| compound | space group | method | G-modulus [GPa] | Young's modulus [GPa] | experiment |
|---|---|---|---|---|---|
| Ba2Mn2Be2As2Te3 | No. 119 | r2SCAN+rVV10 | 31 | 78 | - |
| Ca3Al2Si3O12 | No. 230 | r2SCAN | 109 | 269 | shear modulus 108.9 GPa (grossular, garnet, single crystal, 298 K, 99 mol% grossular) |
| Co3B2 | No. 127 | r2SCAN | 96 | 258 | - |
| RuWO4 | No. 109 | r2SCAN+U | 100 | 265 | - |
| Zr3Mn3GaSn4 | P63/mmc | r2SCAN | 66 | 162 | - |
| PbNiO3 | No. 227 | r2SCAN | 58 | 156 | - |
| CuTi2Te4 | No. 227 | r2SCAN | 25 | 65 | - |
| CdSnAs2 | R-3m | r2SCAN+rVV10 | 32 | 84 | CdSnAs2 (I-42d): Young's modulus 75 GPa |
| MnP | No. 194 | r2SCAN | 70 | 166 | - |
| Ni3Pd5Cu4 | No. 123 | PBEsol | 51 | 141 | - |
| MgBe2WN4 | No. 121 | r2SCAN+rVV10 | 91 | 232 | - |
| Th2IrH3O2 | No. 107 | r2SCAN+rVV10 | 57 | 151 | - |
| Fe2PdSb6 | No. 58 | r2SCAN+rVV10 | 64 | 156 | - |
| ordered Ta0.5Nb0.5WS4 | No. 25 | r2SCAN+D4 | 33 | 83 | - |
| CoFeSc2GaO7 | Pmma | r2SCAN+U | 72 | 192 | - |
| Ti4AlC3 | No. 194 | r2SCAN | 150 | 353 | - |
| LiVMo2N4 | Pnnm | r2SCAN | 183 | 446 | - |
| Fe3Ir4Ga | No. 229 | r2SCAN | 94 | 252 | - |
| CaBr2F8 | No. 124 | r2SCAN+rVV10 | 17 | 40 | - |
| cubic NiP2 | - | r2SCAN | 120 | 287 | - |
| VO2 | P42/m | r2SCAN+U | 71 | 194 | - |
| NaY2RuO6 | No. 14 | r2SCAN | 65 | 165 | - |
| NaSn | No. 166 | r2SCAN | 10 | 27 | - |
| KSnAs | P63mc | r2SCAN+rVV10 | 20 | 49 | - |